Simulation summary

compound & case & method & remark & result \\
\hline
Tb (10-10)/TiNiSn (100) interface & - & r2SCAN+rVV10 with HSE06 band edges & this method failed a lab check: a barrier's change between two metals on one substrate; 4f levels left out & electron Schottky barrier -0.01 eV; hole Schottky barrier 0.61 eV \\
NiB (110)/CaTa4O11 (10-12) interface & - & r2SCAN+rVV10 with HSE06 band edges & this method failed a lab check: a barrier's change between two metals on one substrate & electron Schottky barrier 1.65 eV; hole Schottky barrier 3.30 eV \\
scheelite-structured CaMoO4 (001) covered by Rh (111) & - & r2SCAN+rVV10 with HSE06 band edges & - & electron Schottky barrier 1.04 eV \\
4H-SiC covered by Pr0.8Al0.2O1.5 & - & r2SCAN with hybrid band edges & a learned potential made the glass; this method failed a lab check: barrier for electrons; 4f levels left out & CBO (Pr0.8Al0.2O1.5 relative to 4H-SiC) 0.188 eV \\
Pmmn TaNi3(001) on R-3m MgCN2(01-12) & - & r2SCAN+rVV10 with HSE06 band edges & this method failed a lab check: a barrier's change between two metals on one substrate & electron Schottky barrier 2.66 eV; hole Schottky barrier 2.37 eV \\
Zr2Ni on an O-terminated diamond (001) substrate & - & r2SCAN with HSE06 band edges & this method failed its lab check & electron Schottky barrier 3.01 eV; hole Schottky barrier 2.28 eV \\
PtSi (101)/AlInP2 (112) [zincblende (110)] interface & - & r2SCAN+rVV10 with HSE06 band edges & this method failed a lab check: a barrier's change between two metals on one substrate & electron Schottky barrier 1.13 eV; hole Schottky barrier 1.06 eV \\
NbIr (101)/CdO (100) interface & - & r2SCAN+rVV10 with HSE06 band edges & this method failed a lab check: a barrier's change between two metals on one substrate & electron Schottky barrier -1.26 eV; hole Schottky barrier 2.13 eV \\
Si(111)/NiSi(101) heterointerface with Sn atoms occupying Si sites & at a coverage of 1.95 × 10¹⁴ atoms cm⁻² & HSE & an idealized interface; the same calculation in r2SCAN failed its lab check & n-type SBH 0.49 eV; p-type SBH 0.67 eV \\
Hf3Si2 on a Si (001) substrate, with S segregated at the interface & - & r2SCAN with HSE06 band edges & this method failed its lab check & electron Schottky barrier 0.26 eV; hole Schottky barrier 0.86 eV \\
TiSi2 (111) (Fddd)/Zr3GeO8 (103) interface & - & r2SCAN+rVV10 with HSE06 band edges & this method failed a lab check: a barrier's change between two metals on one substrate & electron Schottky barrier 1.37 eV; hole Schottky barrier 4.34 eV \\
monolayer MoTe2 on Td-MoTe2 & - & r2SCAN+rVV10 with HSE06 band edges & this method failed a lab check: a barrier's change between two contacts, against spectra & electron Schottky barrier 1.075 eV; hole Schottky barrier 0.30 eV \\
PtCoO2 on a ZnSe (001) substrate & - & r2SCAN with HSE06 band edges & this method failed its lab check & electron Schottky barrier 1.75 eV; hole Schottky barrier 0.54 eV \\
CaAl2 on a Si (111) substrate & - & r2SCAN with HSE06 band edges & this method failed its lab check & electron Schottky barrier 0.43 eV; hole Schottky barrier 0.69 eV \\
amorphous Ta0.9Zr0.1O2.45 on 4H-SiC & - & r2SCAN with hybrid band edges & a learned potential made the glass; this method failed a lab check: barrier for electrons & CBO (Ta0.9Zr0.1O2.45 relative to 4H-SiC) 0.19 eV \\
GdB2 on a β-Ga2O3 (010) substrate & - & r2SCAN with HSE06 band edges & this method failed its lab check; 4f levels left out & electron Schottky barrier 0.44 eV; hole Schottky barrier 3.74 eV \\